InGaZnO4 [P2/m], (V_{Zn}–N_{O}) defect complex, cation-ordered structure, O site coordinated by 2 Ga + 2 Zn (mean distance 1.99 Å), total magnetic moment 2 μB for q = +1 and 1 μB for q = 0 by DD-r2SCAN (remark: one charge is never the lowest (negative U); such values missed their lab check) => PL band width W(0 K) for hole capture by the 0 state 0.55 eV
Co [Fm-3m], H-O pair (interstitial H and interstitial O), 108-site supercell, 3.56 Å apart, sharing 1 host neighbour, H beside 6 Co, O beside 6 Co by RPBE on rescaled r2SCAN geometries (remark: not checked against measurements) => E_bind (> 0 attractive, < 0 repulsive) -0.030 eV
product complex of the gas-phase protolysis Ta((CH3)3CN)(N(CH3)2)3 + N2H4 → Ta((CH3)3CN)(N(CH3)2)2(NH2NH) + HN(CH3)2, S = 0 by r2SCAN-D4//ωB97X-D3(BJ) (remark: not checked against measurements) => H(298 K) − ΣH(free reactants, 298 K) -69.3 kJ/mol
gaseous Co(OMe), name: methoxocobalt by binary-encounter-Bethe (BEB) theory on Hartree-Fock orbitals with an ωB97M-V threshold (remark: not checked against measurements; its ionization threshold is unsure; a ground state's spin is unsure; spin-contaminated) => total electron-impact ionization cross section Q_ion(8 eV) 0.0461 Å², total electron-impact ionization cross section Q_ion(10 eV) 0.509 Å², total electron-impact ionization cross section Q_ion(12 eV) 1.04 Å², total electron-impact ionization cross section Q_ion(15 eV) 1.95 Å²
NbC [Fm-3m], Cl_{i} center, energetically most favorable site, Cl from gaseous Cl2 dislodges C and takes its place, 6 Nb and 6 C around Cl, host C moved off regular sites by r2SCAN (remark: not checked against measurements; the defect's cell may have distorted, which slightly raises its energy; the small cell strains the interstitial, raising its energy) => heat of solution without zero-point correction 6.64 eV, dissolution energy including zero-point vibrational energy 6.68 eV
ordered Hf0.5Zr0.5O2 [Pc], (Ga_{Hf}–Al_{Hf}) defect complex, polar orthorhombic phase, Hf and Zr in alternate (001) planes, charge -1, spin 1/2, about C1 symmetry, nucleus: Hf with 7 O at 2.05 to 2.30 Å, 3.59 Å from the atom with the most spin by r2SCAN on HSE06 geometries (remark: this charge is never the stable one) => spin density integrated over the atom's Voronoi cell 0.001 electrons
C2H5* on hfac-precovered Rh(111) (1.3 hfac/nm²), 1.57 nm² cell, hfac: hexafluoroacetylacetonate by rev-vdW-DF2 (remark: this method missed its lab check on clean surfaces) => formation energy with CH4(g) and H2(g) as reference states 0.77 eV
amorphous SiO2 with 4.1 OH/nm², loss peak (mostly the O-H stretch of hydrogen-bonded OH bonded to Si; the lower in wavenumber of 2 such) in the infrared difference spectrum (after less before, reacting groups only, field normal to the surface, 20 cm-1 line width) of the step O-H* + O-Hf(OH)3* → (O)2Hf(OH)2* + H2O (earlier: HfCl4 binds at O-H and loses Cl as HCl, then H2O replaces the grafted group's Cl with OH, releasing HCl (three times)), A_cell = 1.5 nm² by r2SCAN+rVV10 (remark: such values missed their lab check in r2SCAN+rVV10; one small patch, and a learned potential made the glass; the product may have lower forms) => harmonic wavenumber 3127 cm-1
bare m-WO3(001), reaction MeOH → OMe* + H* (dissociative adsorption), lateral cell area of 1.08 nm² by transition-state theory on r2SCAN+rVV10 (remark: this method missed its lab check on barriers; the saddle may be that of another motion) => log₁₀ of the rate of crossing the barrier from the gas, per free site, in s⁻¹, at p = 1 Torr and T = 300 °C 2.6, log₁₀ of the rate of crossing the barrier from the gas, per free site, in s⁻¹, at p = 1 Torr and T = 400 °C 2.3, log10 of the surface reaction rate constant in s⁻¹, starting from the adsorbed state, at 100 °C -1.8, log10 of the surface reaction rate constant in s⁻¹, starting from the adsorbed state, at 200 °C 1.3, log10 of the surface reaction rate constant in s⁻¹, starting from the adsorbed state, at 300 °C 3.3, log10 of the surface reaction rate constant in s⁻¹, starting from the adsorbed state, at 400 °C 4.7
hexagonal GeO2, (Y_{Ge}–Al_{Ge}) defect complex, spin-1/2 center with charge -1 and roughly C1 symmetry by HSE06 => N↑ − N↓ summed over all Al atoms -0.01 electrons, N↑ − N↓ summed over all Ge atoms 0.00 electrons, N↑ − N↓ summed over all O atoms 1.01 electrons, N↑ − N↓ summed over all Y atoms 0.00 electrons
amorphous In-Ga-Zn oxide (In:Ga:Zn = 2:1:3), Ga atom (bonded to 4 O; 2.84 Å from the defect) at interstitial H (charge +1; as a hydroxyl; nearest metals Ga at 2.5 Å, In at 2.5 Å, Ga at 2.8 Å, Zn at 2.9 Å and In at 2.9 Å) by r2SCAN (remark: such values missed their lab check; a learned potential made the glass) => gallium-71 quadrupolar coupling C_Q -11.7 MHz, η (EFG) 0.64
Ti occupying the Ru sublattice at the Σ9 (221)[1-10] symmetric tilt boundary of CsCl-structured RuAl, areal solute density 3.75 atoms/nm² by r2SCAN + Landauer transport (remark: this method missed its lab check on pure metals' clean boundaries; may not be converged) => impurity-induced excess boundary resistance (resistance × area) 0.526 fΩ m², specific resistance 1.38 fΩ m², mean probability of electron backscattering at the interface 65.5 %, specific Landauer conductance (per unit area) 0.4757 ×10¹⁵ S/m²
H interstitial near the Al2O3–Ge(001) interface, depth 7.0 Å into Ge measured from interface 2, the lower Ge(001) face facing Al2O3, 2 Ge bonding partners at charge +1, 1 Ge at charge -1 by HSE06 (remark: one site in one model; this method missed its lab check) => isotropic Ge-73 hyperfine coupling constant of the atom with the largest spin density, charge state 0 -73.6 MHz
decomposition of surface-bound SiH3Cl to surface-bound SiH3 and Cl on Si-terminated NbSi2(10-12) bearing an Cl precoverage of 9.1 per nm², lateral cell area: 1.53 nm² by rev-vdW-DF2 (remark: this method missed its lab check on clean surfaces' barriers; the layer has a lower arrangement that the search missed; the barrier may be too high, as the path starts above the reactants' lowest state; the surface itself rearranges; counts from the reactant's rearranged layer; the top may be too high, as its layer is in a higher form than the reactant's; the search may have missed a lower arrangement of the layer; may include a further rebuilding of the surface; it binds differently on the clean surface) => ETS(covered) − ETS(clean), both relative to the gas phase 2.95 eV
loss of one H atom from adsorbed SiH4 to the Ru(10-15) surface, leaving SiH3* and H*, at an oxygen precoverage of 8.9 atoms per nm², lateral cell area: 1.35 nm² by harmonic transition-state theory on r2SCAN+rVV10//rev-vdW-DF2 (remark: the same calculation in rev-vdW-DF2 missed its lab check on clean surfaces' barriers; the layer rearranges into a higher form than its reference, and a lower one may exist; it may split as it lands; the search may have missed a lower arrangement of the layer; the saddle is mainly another motion than the bond's breaking) => log10 of the rate constant of the forward reaction in s⁻¹ at 200 °C 9.3, log10 of the rate constant of the forward reaction in s⁻¹ at 300 °C 9.8, log10 of the rate constant of the forward reaction in s⁻¹ at 400 °C 10.1
chlorinated monoclinic HfO2(-111), with 9.2 Cl per nm², ligand transfer Cl* + H(Me2amd) → Me2amd* + HCl (Me2amd = N,N'-dimethylacetamidinate), which hands Me2amd to a top Hf atom (originally bonded to 4 O and 3 Cl), 1.31 nm² cell by r2SCAN+rVV10 (remark: not checked against measurements; a far lower form of the product probably exists; a surface atom is also pulled from its site; includes the strain of a crowded layer; the product has a lower form) => net reaction energy including product desorption, relative to the separated reactants 1.55 eV